DFT results

| Compound | Space group | Theory | Mean nearest-neighbour (NN) distance of arsenic for a coordination number of 3 [Å] | Mean nearest-neighbour (NN) distance of bismuth for a coordination number of 3 [Å] |
|---|---|---|---|---|
| ScBi₂AsSe₄Te₂ | Cm | r2SCAN+D3(BJ) | 2.678 | 2.881 |